compound; case; method; remark; substitution energy E_sub [eV]
vanadium aluminium carbide MAX phase; Si_{C}, 1 out of 8; LAK; doubtful: it includes the strain energy of another functional's geometry; 4.30